Q: What does transition-state theory on r²SCAN+rVV10 give for the reaction O-[C3H9Si]* + HfCl4 → O-HfCl3* + [C3H9Si]Cl at a full inhibitor layer of (dimethylamino)trimethylsilane (bound by SiMe3(NMe2) + H* → SiC3H9* + C2H7N; 2.8 per nm²), less one molecule per cell, on OH-terminated amorphous SiO$_{2}$ (4.1 OH nm⁻²) (1.45 nm² cell, gas at 10 Pa) (remark: not checked against measurements; one patch of a glass that a learned potential made; the slab has a lower form; with estimated vibrations)?
A: The log10 of the net rate per site in s⁻¹ at 150 °C, ignoring competing reactions is -8.1, the log10 of the net rate per site in s⁻¹ at 250 °C, ignoring competing reactions is -6.7 and the log10 of the net rate per site in s⁻¹ at 350 °C, ignoring competing reactions is -5.7.

Task: estimate the RPBE//rev-vdW-DF2 result for Co(acac)2 adsorbed on Si-terminated CoSi2(111) precovered with 16.1 Si per nm² (1.49 nm² cell, acac: acetylacetonate) (remark: the same calculation in rev-vdW-DF2 missed its lab check on clean surfaces).
Answer: adsorption energy E$_{ads}$ (negative = bound) 0.30 eV and shift in adsorption energy vs. the clean surface (positive if weaker) -0.38 eV